First-principles data

* Ca2RuRhSi2 (space group P-4m2, no. 115): DFT (r2SCAN) C11 200 GPa, C12 65.2 GPa, C13 43.3 GPa, C33 81.9 GPa, C44 42.5 GPa, C66 97.2 GPa
* LaPd2Zn (space group Pnma, no. 62): DFT (r2SCAN) Im ε_inter at ħω = 3 eV 14, Im ε_inter at ħω = 5 eV 6.3
* HfZrMnIr (space group F-43m, no. 216): DFT (r2SCAN) wavelength of the reflectance dip 630 nm, reflectivity at the bottom of the spectral dip 50 %
* LiAgCuBr4 (space group Imma, no. 74): r2SCAN+rVV10 cell volume per atom 24.0 Å3/atom
* Ti3V3Sn2 (space group Pmm2, no. 25): DFT (r2SCAN) density of states at the Fermi energy including spin-orbit interaction 0.84 per eV per atom
* LaNi9Zn2 (space group P4/mbm, no. 127): DFT (r2SCAN) calculated electronic band gap 0.00 eV
* BaIr2As2 (space group C2/c), 193Ir Mössbauer spectrum: DFT (r2SCAN) isomer shift (IS) at the Ir site relative to Ir metal -0.36 mm/s
* Rb2KCdBr5 (space group I4/mcm, no. 140): r2SCAN+rVV10 Br 4p orbital occupancy per atom 5.7, barycentre of the filled part of the Br 4p band referenced to the valence band edge Ev -1.45 eV
* Tl2CrUCl8 (space group P-1): hybrid DFT (HSE06) max abs(m) in Cr atomic spheres 3.41 μ_B, max abs(m) in U atomic spheres 1.87 μ_B
* trirutile-type lithium hexafluoromolybdate(IV): r2SCAN+U effective density of states at the valence band edge at 300 K 3.2e+20 per cm³, E(VB) − E(VB−1) in the spin channel of the valence-band maximum 0.00 eV, absolute energy difference between the majority- and minority-spin VBMs 2.72 eV
* ZrPd4Al3 (space group R-3m): DFT (r2SCAN) formation energy per atom -0.82 eV per atom
* Au6Ga2Sb (space group C2/m, no. 12): DFT (r2SCAN) electric field gradient Vzz at Ga -1.60 ×10²¹ V/m², EFG asymmetry parameter η at the Ga site 0.67, absolute value of eQV_zz/h at the gallium nucleus 6.62 MHz, highest NQR transition frequency for Ga 3.55 MHz, electric field gradient Vzz at Sb -18.2 ×10²¹ V/m², EFG asymmetry parameter η at the Sb site 0.04
* Ba3NiO5 (space group I4/mcm, no. 140): r2SCAN+U Ba 5d partial density of states at the Fermi level per eV per Ba atom 0.046, Ni 3d partial density of states at the Fermi level per eV per Ni atom 0.62, O 2p partial density of states at the Fermi level per eV per O atom 0.39
* KAmSiS4 (space group P21): r2SCAN+rVV10 shifted to the HSE06 gap calculated offset of the absorption onset above the band gap 0.03 eV, photon energy at which the direct absorption coefficient reaches 10 μm⁻¹ 2.40 eV, optical absorption coefficient for vertical transitions at a wavelength of 589 nm 0.00 per μm, photovoltaic efficiency limit of a 0.5 μm film from direct optical transitions 19.0 %
* La6AgIn2 (space group P-62m, no. 189): DFT (r2SCAN) In 5s orbital occupancy per atom 1.2, occupied In 5s band centre relative to EF -5.16 eV, In 5p orbital occupancy per atom 2.1, occupied In 5p band centre relative to EF -1.21 eV
* Pd5CuP (space group P4/mmm): DFT (r2SCAN) average QTAIM charge of Pd -0.09 e, average QTAIM charge of Cu 0.30 e, average QTAIM charge of P 0.13 e
* Ni2CuZn6 (space group P-3m1, no. 164): DFT (r2SCAN) average QTAIM charge of Ni -0.33 e, average QTAIM charge of Cu -0.14 e, average QTAIM charge of Zn 0.13 e
* La3Rh8Bi (space group R3m, no. 160): DFT (r2SCAN) density of states at the Fermi energy including spin-orbit interaction 0.62 per eV per atom
* silver tetracyanoaurate(III) (space group P2/c, no. 13): DFT (r2SCAN) C11 59.8 GPa, C12 24.7 GPa, C13 37.2 GPa, C22 16.7 GPa, C23 16.9 GPa, C33 28.7 GPa
* Mg14MnFeO16 (space group Pmmm, no. 47): DFT (r2SCAN) Neel temperature 143 K, mean-field ordering temperature 336 K, θCW -327 K, magnon bandwidth W 46 meV, maximum spin-wave velocity 19 km s⁻¹
* Sc6GaBi2 (space group P-62m, no. 189): DFT (r2SCAN) calculated Eg (with SOC) 0.00 eV
* CuAg6Au12 (space group R-3, no. 148): DFT (r2SCAN) density of states at the Fermi energy including spin-orbit interaction 0.28 per eV per atom
* C19H17BrO2 (space group P21, no. 4): r2SCAN+rVV10 shifted to the HSE06 gap long-wavelength refractive index 1.79, ε_inf 3.20, index of refraction n for 589 nm light 1.85, birefringence Δn at long wavelengths 0.071, Δn(589 nm) 0.102, νd 18
* TaNi2Ru (space group P4/mmm, no. 123): DFT (r2SCAN) average volume of tantalum atoms by Bader partitioning 12.4 Å3, average volume of nickel atoms by Bader partitioning 11.8 Å3, average volume of ruthenium atoms by Bader partitioning 15.6 Å3